{"compound": "reaction C2H3Cl(g) + e⁻ → CH2CCl⁻(g) + H(g)", "system": "parent molecule: chloroethylene", "method": "PBE0-D3(BJ)//ωB97X-D3(BJ)", "remark": "not checked against measurements", "thermodynamic threshold energy at 0 K [eV]": 2.94}
{"compound": "the gas-phase ion-pair formation e⁻ + HfF4(C2H4) → HfF3(C2H4)⁺ + F⁻ + e⁻", "method": "PBE0-D3(BJ)//ωB97X-D3(BJ)", "remark": "not checked against measurements", "thermodynamic threshold energy at 0 K [eV]": 9.83}
{"compound": "gas-phase reaction e + NbBr4 → NbBr3 + Br⁺ + 2e", "method": "CCSD(T)//ωB97X-D3(BJ)", "remark": "not checked against measurements", "thermodynamic threshold energy at 0 K [eV]": 15.15}
{"compound": "electron-impact ion-pair formation from gas-phase WFCl2 giving WFCl⁺ and Cl⁻", "method": "ωB97M-V//ωB97X-D3(BJ)", "remark": "not checked against measurements", "thermodynamic threshold energy at 0 K [eV]": 8.97}
{"compound": "electron-attachment-induced SiCl3 loss from gas-phase In(SiCl3)Cl2 giving InCl2⁻", "method": "PBE0-D3(BJ)//ωB97X-D3(BJ)", "remark": "not checked against measurements", "thermodynamic threshold energy at 0 K [eV]": -0.79}
{"compound": "gas-phase dissociative electron attachment e⁻ + HfCl3(OMe) → HfCl2(OMe) + Cl⁻", "method": "PBE0-D3(BJ)//ωB97X-D3(BJ)", "remark": "not checked against measurements", "thermodynamic threshold energy at 0 K [eV]": 1.72}
{"compound": "gas-phase dissociative ionization e⁻ + TiMeF2 → TiMeF⁺ + F + 2 e⁻", "method": "B2GP-PLYP-D3(BJ)//ωB97X-D3(BJ)", "remark": "not checked against measurements", "thermodynamic threshold energy at 0 K [eV]": 13.69}
{"compound": "the gas-phase dissociative electron attachment e⁻ + n-C4F9 → 1-C4F8 + F⁻", "system": "parent molecule: nonafluorobutyl radical", "method": "ωB97M-V//ωB97X-D3(BJ)", "remark": "not checked against measurements", "thermodynamic threshold energy at 0 K [eV]": -0.90}
{"compound": "loss of Cl⁻ from ZrH3Cl on gas-phase electron attachment to leave neutral ZrH3", "method": "r2SCAN-D4//ωB97X-D3(BJ)", "remark": "not checked against measurements", "thermodynamic threshold energy at 0 K [eV]": 1.73}
{"compound": "gas-phase dissociative ionization e⁻ + SiCl2(OiPr) → SiCl(OiPr)⁺ + Cl + 2 e⁻", "method": "CCSD(T)//ωB97X-D3(BJ)", "remark": "not checked against measurements", "thermodynamic threshold energy at 0 K [eV]": 11.57}
{"compound": "electron-impact ion-pair formation from gas-phase SiCl2BrI giving SiCl2I⁺ and Br⁻", "method": "PBE0-D3(BJ)//ωB97X-D3(BJ)", "remark": "not checked against measurements", "thermodynamic threshold energy at 0 K [eV]": 8.14}
{"compound": "loss of Cl⁻ from InF2Cl on gas-phase electron attachment to leave neutral InF2", "method": "CCSD(T)//ωB97X-D3(BJ)", "remark": "not checked against measurements", "thermodynamic threshold energy at 0 K [eV]": 0.10}